First-principles data

[PBEsol ΔSCF on r2SCAN+rVV10 geometries] hydroxylated MgO(111) surface with 13.1 bridging OH groups per nm², C atom (bonded to 3 H and Al; one of 3 alike) of intact adsorbed AlMe3, at a coverage of 1.09/nm² (remark: its lab check passed, but had no case like this): C 1s core-electron binding energy (CEBE) from the adsorbate-free substrate's vacuum level on a scale anchored to one measured line = 286.48 eV
[HSE06 ΔSCF on r2SCAN+rVV10 geometries] SiO₂ (amorphous, 4.1 surface OH per nm²), C atom (in C7H20NSi, which has no bond to the surface; bonded to 3 H and C; one of 2 alike) of reacted SiMe3(NEt2) (turned into C7H20NSi (with H from the slab, with no bond to the surface)), at a coverage of 0.69/nm² (remark: its lab check passed, but had no case like this; one small patch, and a learned potential made the glass; the surface is metastable, as it has a lower form; other products may be lower): C 1s core-electron binding energy (CEBE) from the adsorbate-free substrate's vacuum level on a scale anchored to one measured line = 291.07 eV
[RPBE ΔSCF on r2SCAN+rVV10 geometries] gaseous (N,N'-diisopropylacetamidinato)copper dimer ([Cu(iPr-amd)]2), C atom (bonded to 3 H and C; C-C 1.53 Å; one of 8 alike), isolated molecule (remark: its lab check passed, but lacked some of these elements): C 1s BE (vs. E_vac, one-point calibration to experiment) = 289.84 eV, E_B(C 1s) − E_B(C 1s of C bonded to 4 H in gas-phase CH₄) = -1.00 eV
[PBEsol ΔSCF on r2SCAN+rVV10 geometries] gaseous butanol (BuOH), C atom (bonded to 2 H and 2 C; C-C 1.52 Å), isolated gas-phase molecule: C 1s BE (vs. E_vac, one-point calibration to experiment) = 290.46 eV, E_B(C 1s) − E_B(C 1s of C bonded to 4 H in gas-phase CH₄) = -0.38 eV
[PBEsol ΔSCF on r2SCAN+rVV10 geometries] bare Mo(110), C atom (bonded to 3 H and C) of intact adsorbed Si(nPr)Cl3, coverage 0.89 per nm² (remark: its lab check passed, but had no case like this; at best metastable, as a reacted form is lower): C 1s binding energy (referenced to the Fermi level, calibrated to one measured line) = 284.76 eV
[PBEsol ΔSCF on r2SCAN+rVV10 geometries] hydroxylated monoclinic HfO₂(1̄11) surface (2.3 terminal OH/nm², 2.3 bridging OH/nm²), C atom (in C6H15HfN2; bonded to 3 H and C; C-C 1.53 Å) of the adsorbed product of the step O-Hf(NEtMe)3* → O-Hf(NEtMe)(NMeCHMe)* + HNEtMe (earlier: Hf(NEtMe)4 binds at O-H and loses NEtMe as HNEtMe), at a coverage of 0.76/nm² (remark: its lab check passed, but had no case like this; the product may have lower forms): C 1s core-electron binding energy (CEBE) from the adsorbate-free substrate's vacuum level on a scale anchored to one measured line = 290.38 eV
[RPBE ΔSCF on r2SCAN+rVV10 geometries] clean RuAl(110), C atom (bonded to 3 H and N; one of 6 alike) of intact adsorbed Ta(NMe2)5, at a coverage of 1.00/nm² (remark: its lab check passed, but had no case like this; at best metastable, as a reacted form is lower): C 1s binding energy (referenced to the Fermi level, calibrated to one measured line) = 285.48 eV
[r2SCAN ΔSCF on r2SCAN+rVV10 geometries] clean α-Al₂O₃(0001) surface, C atom (bonded to 3 H and N; one of 4 alike) of intact adsorbed SiMe2(NMe2)2, at a coverage of 0.73/nm² (remark: its lab check passed, but had no case like this; at best metastable, as a reacted form is lower): C 1s core-electron binding energy (CEBE) from the adsorbate-free substrate's vacuum level on a scale anchored to one measured line = 291.40 eV
[PBEsol ΔSCF on r2SCAN+rVV10 geometries] gaseous carbon tetrafluoride (CF4), C atom (bonded to 4 F), isolated gas-phase molecule: C 1s BE (vs. E_vac, one-point calibration to experiment) = 301.40 eV, E_B(C 1s) − E_B(C 1s of C bonded to 4 H in gas-phase CH₄) = 10.56 eV
[r2SCAN ΔSCF on r2SCAN+rVV10 geometries] InGaZnO₄ (amorphous, 6.9 surface OH per nm²), C atom (in C3H9Si; bonded to 3 H and Si; one of 3 alike) of reacted SiMe3Cl (split into C3H9Si (on O) and Cl (on In)), at a coverage of 0.86/nm² (remark: its lab check passed, but had no case like this; one small patch, and a learned potential made the glass; the surface is metastable, as it has a lower form; other products may be lower): C 1s core-electron binding energy (CEBE) from the adsorbate-free substrate's vacuum level on a scale anchored to one measured line = 289.39 eV
[RPBE ΔSCF on r2SCAN+rVV10 geometries] bare Ru(0001), C atom (in C2H6ClSi; bonded to 3 H and Si) of reacted SiMe2Cl2 (split into C2H6ClSi (on Ru) and Cl (on Ru)), coverage 0.99 per nm² (remark: its lab check passed, but had no case like this; other products may be lower): C 1s binding energy (referenced to the Fermi level, calibrated to one measured line) = 283.84 eV
[RPBE ΔSCF on r2SCAN+rVV10 geometries] gaseous cyclopentadiene (CpH), C atom (bonded to H and 2 C; C-C 1.35 to 1.46 Å; one of 2 alike), isolated gas-phase molecule: C 1s BE (vs. E_vac, one-point calibration to experiment) = 290.25 eV, E_B(C 1s) − E_B(C 1s of C bonded to 4 H in gas-phase CH₄) = -0.59 eV